First-principles data

formula & symmetry & system & method & remark & result \\
\hline
elementary step MoF6* → MoF5* + F* on the Si termination of tetragonal MoSi2(112) at 6.5 nm⁻² Cl precoverage & - & 1.24 nm² cell & optB88-vdW//rev-vdW-DF2 & the same calculation in rev-vdW-DF2 missed its lab check on clean surfaces' barriers; the surface itself rearranges; the layer rearranges into a higher form than its reference, and a lower one may exist; may include a further rebuilding of the surface & activation energy from the adsorbed reactant 0.20 eV \\
the reaction Mo(PhEt)2* → Mo(cyclo[C(CHCH3)CHCHCHCHCH])(PhEt)* + H* on Mo(321) precovered with 7.8 H per nm² & - & 1.67 nm² cell, PhEt: ethylbenzene & r2SCAN+rVV10//rev-vdW-DF2 & the same calculation in rev-vdW-DF2 missed its lab check on clean surfaces' barriers; any barrier to entering the layer is left out & ETS − E(gas-phase reactant) -4.94 eV \\
H adsorbed on the Al/Sc-terminated (111) surface of Al3Sc with 5.2 preadsorbed I atoms per nm² & - & 1.16 nm² cell & r2SCAN+rVV10//rev-vdW-DF2 & the same calculation in rev-vdW-DF2 missed its lab check on clean surfaces & ΔEf (vs. H2(g)) -0.40 eV; change in adsorption energy relative to the clean surface (positive = weaker binding) 0.10 eV \\
4H-SiC & P63mc & Al on Si's site next to Si on C's site, on the quasi-cubic site of C and the quasi-cubic site of Si, net spin 1 μB at charge 0 and 0 μB at charge -1 & r2SCAN + one-dimensional multiphonon theory with HSE06 coupling & the pair isn't bound at some charges; from an extrapolated curve; other routes probably dominate; such values missed their lab check badly, and real capture can be far faster & hole trapping cross-section at 300 K, direct multiphonon mechanism, trap charge -1 before capture 1.1e-18 cm² \\
amorphous Ga-Zn mixed oxide with a molar Ga-to-Zn ratio of 5:1 & - & Ga atom (bonded to 4 O; 3.01 Å from the defect) at an O vacancy holding one H (charge +1; as H on metal; the missing O was bonded to 3 Ga; nearest metals Ga at 1.6 Å, Ga at 1.9 Å, Ga at 3.0 Å, Ga at 3.2 Å and Ga at 3.6 Å) & r2SCAN & such values missed their lab check; a learned potential made the glass; includes a lasting rearrangement of the glass & nuclear quadrupole coupling constant C_Q of ⁷¹Ga 14.9 MHz; quadrupolar asymmetry parameter ηQ 0.18 \\
α-aluminum oxide & R-3c & Zn substituting for Al adjacent to Si substituting for Al, charge -1, spin 1/2, about C1 symmetry, nucleus: O with 3 Al at 1.80 to 1.91 Å, 2.3 Å from the atom with the most spin & HSE06 & this charge is never the stable one & integrated p spin density inside the atomic PAW sphere 0.054 electrons \\
O3 adsorbed on the clean Ag(111) surface & - & coverage 0.87 per nm², intact & vdW-DF2 & the same calculation in r2SCAN+rVV10 missed its lab check & adsorption energy (negative if bound) -1.83 eV \\
h-boron nitride & - & Mg substituting for B, net spin 2 μB at charge +1 and 1 μB at charge 0 & r2SCAN & it has rearranged away from the named sites; such values missed their lab check & reorganisation energy λ for q = +1, starting at the q = 0 equilibrium geometry 0.52 eV; Huang–Rhys factor S for relaxation in charge state +1 from the geometry of charge state 0 14; 1D effective phonon energy ħΩ, charge +1, +1/0 CCD 31 meV; reorganisation energy λ for q = 0, starting at the q = +1 equilibrium geometry 0.48 eV; Huang–Rhys factor S for relaxation in charge state 0 from the geometry of charge state +1 12; 1D effective phonon energy ħΩ, charge 0, +1/0 CCD 30 meV \\
3C-gallium phosphide & - & Te substituting for P adjacent to Cd substituting for Ga, charge 0 & r2SCAN & - & average Bader charge of 3 P atoms 3.1 Å from the defect center -0.80 e; average Bader charge of 3 Ga atoms 3.3 Å from the defect center 0.76 e; average Bader charge of 2 Ga atoms 4.0 Å from the defect center 0.80 e; average Bader charge of 3 Ga atoms 4.8 Å from the defect center 0.80 e; average Bader charge of 3 P atoms 5.1 Å from the defect center -0.79 e \\
wurtzite aluminum nitride & P6_3mc & Ti substituting for Al adjacent to Hf substituting for Al, charge +1, spin 1/2, about Cs symmetry, nucleus: N with 3 Al at 1.88 to 1.93 Å, 1 Ti at 2.04 Å and 1 Hf at 2.90 Å, 2.04 Å from the atom with the most spin & HSE06 & - & integrated p spin density inside the atomic PAW sphere 0.010 electrons \\
InAl3P4 & P-43m & Sn on Al's site, an ordered alloy & r2SCAN & this charge state isn't settled & nearest-neighbour Sn–P distance, charge state 0 2.59 angstrom; Sn dopant offset from the lattice site at q = 0 0.02 angstrom \\
ditungsten carbide & P-31m & Sb at an interstitial site & RPBE on r2SCAN geometries & not checked against measurements; a lower, disordered structure isn't counted & heat of solution of Sb from bulk antimony 8.40 eV \\
wurtzite AlN with Zn on 8.33% of the cation sites and Hf on 8.33% of the cation sites & - & (0001) film at -1% biaxial strain, one quasi-random Al40Zn4Hf4N48 cell, lowest unconstrained path found for polarization reversal in 48 formula units & r2SCAN+rVV10 & not checked against measurements & ferroelectric switching barrier 90.1 meV per formula unit \\
bare Au(111) surface & - & ordered monolayer of the alkyne C6H10 (R-C≡CH → RCC* + ½ H2, R = butyl), 3.92 molecules per nm², 2 per cell & r2SCAN+rVV10 on rev-vdW-DF2 geometries & not checked against measurements; without the herringbone reconstruction & reaction energy per molecule relative to the uncoated surface and gas-phase molecules (negative = favorable) -0.20 eV; work function of the bare surface 5.30 eV \\
BH2 on Ir(111) with 1.9 hfac nm⁻² preadsorbed & - & 1.61 nm² cell, hfac: hexafluoroacetylacetonate & r2SCAN+rVV10//rev-vdW-DF2 & the same calculation in rev-vdW-DF2 missed its lab check on clean surfaces & energy of formation from BH3(g) and H2(g) -2.52 eV \\
a 6-atom W cluster on bare monoclinic WO3(001) & - & lowest form found, unreacted with the surface & HSE06+D3(BJ)//r2SCAN+rVV10 & the same calculation in r2SCAN+rVV10 missed its lab check; rests on an intact structure that is metastable against reacting with the surface & average binding energy per atom of the supported cluster, free-atom reference (positive = bound) 5.73 eV \\